r2SCAN predicts that C replacing Zn in LiNbO3-type O₃TiZn in R3c (1 out of 8) (remark: doubtful: two programs disagree under PBEsol) has a net spin moment of the cell of 2 μB and a largest spin moment on one atom of 0.439 μB.